Simulation summary

We ran PBEsol+D3(BJ) on a neutral hydrogen vacancy (V_{H}) in ordered Ba₀.₇₅Ca₀.₂₅H₂ in #221 (48-atom supercell, referenced to the pure elements) (remark: doubtful: it includes the strain energy of another functional's geometry) and found that its formation energy is 0.24 eV. When a neutral phosphorus vacancy (V_{P}) (site 4 of 4) in Al₃GaIn₂P₆ in #8 (36-atom supercell, referenced to the pure elements) is calculated with PW91 (remark: doubtful: it includes the strain energy of another functional's geometry), the formation energy is 2.80 eV. We ran PET-OMAD-S (machine-learned potential) on a neutral Sb vacancy in NaSb2 in Fd-3m (48-atom cell, Sb-rich) (remark: doubtful: the cell's symmetry or starting geometry may have kept it from a lower structure) and found that its formation energy is 0.30 eV. We ran SevenNet-l3i5+D3(BJ) (machine-learned potential) on neutral antisite antimony on the aluminum sublattice (Sb_{Al}) (site 1 of 4) in ordered Ga₀.₂Al₀.₈As₀.₆Sb₀.₄ in #8 (30-atom supercell, referenced to the pure elements) and found that its formation energy is 1.76 eV. When a neutral Ge vacancy (6-fold site) in Ge2STe in Cm (36-atom cell, from the pure elements) is calculated with PBE, the formation energy is 0.69 eV. We ran LDA on a neutral N vacancy in rock-salt ScN in Fm-3m (32-atom cell, N-rich) (remark: doubtful: it includes the strain energy of another functional's geometry) and found that its formation energy is 4.09 eV. When neutral antisite arsenic on the indium sublattice (As_{In}) in Ga₂InAsSb₂ in #156 (24-atom supercell, referenced to the pure elements) is calculated with MACE-MPA-0 (machine-learned potential), the formation energy is 0.79 eV. When a neutral indium interstitial (Inᵢ) in ordered In₀.₇₅Ga₀.₂₅N in #160 (32-atom supercell, referenced to the pure elements) is calculated with r2SCAN+D3(BJ), the formation energy is 6.09 eV. We ran PBE+D3(BJ) on neutral antisite sulfur on the phosphorus sublattice (S_{P}) in NiPS₃ in #12 (30-atom supercell, referenced to the pure elements) and found that its formation energy is 2.00 eV. We ran PET-OMat-S (machine-learned potential) on a neutral Co-on-Fe antisite in FeCoB in Fmmm (36-atom cell, from the pure elements) and found that its formation energy is 0.06 eV. We ran PBEsol on a neutral titanium vacancy (V_{Ti}) in Cu3Au-type Zn₃Ti (32-atom cell, Ti-rich growth conditions) and found that its formation energy is 2.18 eV. We ran r2SCAN+rVV10 on a neutral gold vacancy (V_{Au}) in Sn₂Au in #225 (24-atom cell, Sn-rich growth conditions) (remark: doubtful: it includes the strain energy of another functional's geometry) and found that its formation energy is 0.41 eV. We ran MACE-MPA-0 (machine-learned potential) on a neutral germanium vacancy (V_{Ge}) (site 5 of 5) in ordered Sn₀.₂Si₀.₃Ge₀.₅ in #8 (30-atom supercell, referenced to the pure elements) and found that its formation energy is 0.98 eV. When a neutral tellurium vacancy (V_{Te}) in a sheet of GeCrTe₃ (30-atom supercell, referenced to the pure elements) is calculated with PBEsol, the formation energy is 1.58 eV. We ran r2SCAN on a neutral zinc vacancy (V_{Zn}) (4-fold site) in Zn₂Ni₃O₈ in #186 (26-atom supercell, referenced to the pure elements) and found that its formation energy is 5.52 eV. We ran r2SCAN on a neutral titanium vacancy (V_{Ti}) in TiHf₂C₃ in #164 (24-atom supercell, referenced to the pure elements) and found that its formation energy is 9.55 eV. When a neutral antimony vacancy (V_{Sb}) in ordered GaSb₀.₂₅As₀.₇₅ in #215 (32-atom supercell, referenced to the pure elements) is calculated with PBEsol+D3(BJ) (remark: doubtful: it includes the strain energy of another functional's geometry), the formation energy is 3.45 eV. We ran PBE on a neutral Co-on-Si antisite in B20 CoSi in P213 (32-atom cell, Si-rich) and found that its formation energy is 3.21 eV. When a neutral Mg-on-S antisite (next to 1 Mg and 3 Zn) in CdMgZn2S4 in P3m1 (32-atom cell, from the pure elements) is calculated with LDA (remark: doubtful: it includes the strain energy of another functional's geometry), the formation energy is 5.06 eV. When a neutral Ga vacancy (next to 3 P and 1 Sb) in Ga4P2AsSb in R3m (32-atom cell, from the pure elements) is calculated with PBE (remark: doubtful), the formation energy is 2.63 eV. When neutral antisite calcium on the copper sublattice (Ca_{Cu}) in infinite-layer CuCaO₂ (32-atom supercell, referenced to the pure elements) is calculated with SevenNet-l3i5 (machine-learned potential), the formation energy is -2.83 eV. When a neutral tellurium vacancy (V_{Te}) (site 1 of 3) in ordered MoSSe₀.₂₅Te₀.₇₅ in #156 (36-atom supercell, referenced to the pure elements) is calculated with LDA (remark: doubtful: it includes the strain energy of another functional's geometry), the formation energy is 1.99 eV. When neutral boron in an interstitial position (Bᵢ) in HfTi₂CN₂ in #156 (24-atom supercell, referenced to the pure elements) is calculated with revTPSS (remark: doubtful: it includes the strain energy of another functional's geometry), the formation energy is 3.40 eV. We ran PET-OMat-S (machine-learned potential) on a neutral Cu vacancy in Ti2CuAl in P4/mmm (32-atom cell, from the pure elements) and found that its formation energy is 1.51 eV.